Computed values

r2SCAN predicts that Zr₆IrSn in Pm-3, no. 200 has a mean Bader effective charge Q_B of Zr of 0.74 e, a mean Bader effective charge Q_B of Ir of -2.77 e and a mean Bader effective charge Q_B of Sn of -1.67 e.
r2SCAN+U+rVV10 predicts that RbMgCoCl₅ in C2/c, no. 15 has a mean Bader effective charge Q_B of Rb of 0.87 e, a mean Bader effective charge Q_B of Mg of 1.75 e, a mean Bader effective charge Q_B of Co of 1.24 e and a mean Bader effective charge Q_B of Cl of -0.77 e.
r2SCAN gives Sr₂SbO₂Se₂ in C2/m, no. 12 a mean Bader effective charge Q_B of Sr of 1.57 e, a mean Bader effective charge Q_B of Sb of 1.68 e, a mean Bader effective charge Q_B of O of -1.37 e and a mean Bader effective charge Q_B of Se of -1.04 e.
r2SCAN gives LaIr₂Zn₄ in P4₂/mnm, no. 136 a mean Bader effective charge Q_B of La of 1.60 e, a mean Bader effective charge Q_B of Ir of -1.31 e and a mean Bader effective charge Q_B of Zn of 0.26 e.
r2SCAN+rVV10 predicts that ScPuBr₄ in P-1, no. 2 has a mean Bader effective charge Q_B of Sc of 1.51 e, a mean Bader effective charge Q_B of Pu of 1.45 e and a mean Bader effective charge Q_B of Br of -0.74 e.
r2SCAN+rVV10 predicts that Hf₃ZrBi₄ in Pmmn, no. 59 has a mean Bader effective charge Q_B of Hf of 1.01 e, a mean Bader effective charge Q_B of Zr of 1.11 e and a mean Bader effective charge Q_B of Bi of -1.03 e.
r2SCAN+rVV10 gives Hg2BrF in Cm a mean Bader effective charge Q_B of Hg of 0.57 e, a mean Bader effective charge Q_B of Br of -0.42 e and a mean Bader effective charge Q_B of F of -0.72 e.
r2SCAN predicts that La6AuGa in I4/mmm has a mean Bader effective charge Q_B of La of 0.49 e, a mean Bader effective charge Q_B of Au of -1.55 e and a mean Bader effective charge Q_B of Ga of -1.38 e.
r2SCAN+U predicts that FrCrVF₆ in Imma, no. 74 has a mean Bader effective charge Q_B of Fr of 0.96 e, a mean Bader effective charge Q_B of Cr of 2.03 e, a mean Bader effective charge Q_B of V of 1.69 e and a mean Bader effective charge Q_B of F of -0.78 e.
r2SCAN gives PdAuIn2 in P-3m1 a mean Bader effective charge Q_B of Pd of -0.61 e, a mean Bader effective charge Q_B of Au of -0.78 e and a mean Bader effective charge Q_B of In of 0.69 e.
r2SCAN predicts that Sc6C2O in C2/m has a mean Bader effective charge Q_B of Sc of 1.16 e, a mean Bader effective charge Q_B of C of -2.39 e and a mean Bader effective charge Q_B of O of -1.58 e.
r2SCAN gives Gd₅Ru₁₉P₁₂ in P-62m, no. 189 a mean Bader effective charge Q_B of Gd of 1.62 e, a mean Bader effective charge Q_B of Ru of -0.17 e and a mean Bader effective charge Q_B of P of -0.41 e.
r2SCAN+rVV10 predicts that KPbRhBr6 in P-31c has a mean Bader effective charge Q_B of K of 0.85 e, a mean Bader effective charge Q_B of Pb of 1.20 e, a mean Bader effective charge Q_B of Rh of 0.76 e and a mean Bader effective charge Q_B of Br of -0.47 e.
r2SCAN predicts that LaRuGeSi₂ in I4mm, no. 107 has a mean Bader effective charge Q_B of La of 1.53 e, a mean Bader effective charge Q_B of Ru of -1.30 e, a mean Bader effective charge Q_B of Ge of -0.58 e and a mean Bader effective charge Q_B of Si of 0.18 e.
r2SCAN predicts that Ti₅Si in P-62m, no. 189 has a mean Bader effective charge Q_B of Ti of 0.39 e and a mean Bader effective charge Q_B of Si of -1.96 e.
r2SCAN predicts that BaPaPO₂ in P4mm, no. 99 has a mean Bader effective charge Q_B of Ba of 1.43 e, a mean Bader effective charge Q_B of Pa of 2.63 e, a mean Bader effective charge Q_B of P of -1.52 e and a mean Bader effective charge Q_B of O of -1.27 e.
r2SCAN predicts that FeNiPd in I4mm, no. 107 has a mean Bader effective charge Q_B of Fe of 0.51 e, a mean Bader effective charge Q_B of Ni of -0.10 e and a mean Bader effective charge Q_B of Pd of -0.40 e.
r2SCAN+rVV10 gives Ba₄As₂Cl in R-3m, no. 166 a mean Bader effective charge Q_B of Ba of 1.16 e, a mean Bader effective charge Q_B of As of -1.88 e and a mean Bader effective charge Q_B of Cl of -0.88 e.
r2SCAN gives Fe₂Pt₅Ga in Pbam, no. 55 a mean Bader effective charge Q_B of Fe of 0.97 e, a mean Bader effective charge Q_B of Pt of -0.56 e and a mean Bader effective charge Q_B of Ga of 0.86 e.
r2SCAN+U+rVV10 gives Cs₃AgCo₂Br₈ in P-3m1, no. 164 a mean Bader effective charge Q_B of Cs of 0.86 e, a mean Bader effective charge Q_B of Ag of 0.56 e, a mean Bader effective charge Q_B of Co of 1.07 e and a mean Bader effective charge Q_B of Br of -0.66 e.
r2SCAN+U+rVV10 predicts that Fr2VI6 in R-3m has a mean Bader effective charge Q_B of Fr of 0.83 e, a mean Bader effective charge Q_B of V of 1.45 e and a mean Bader effective charge Q_B of I of -0.52 e.
r2SCAN predicts that SrAgGa₃ in Cmcm, no. 63 has a mean Bader effective charge Q_B of Sr of 1.39 e, a mean Bader effective charge Q_B of Ag of -0.62 e and a mean Bader effective charge Q_B of Ga of -0.25 e.
r2SCAN predicts that K2Cd2O3 in P21/c has a mean Bader effective charge Q_B of K of 0.81 e, a mean Bader effective charge Q_B of Cd of 1.12 e and a mean Bader effective charge Q_B of O of -1.29 e.
r2SCAN gives Sc4N2S3 in C2/m a mean Bader effective charge Q_B of Sc of 1.88 e, a mean Bader effective charge Q_B of N of -1.71 e and a mean Bader effective charge Q_B of S of -1.37 e.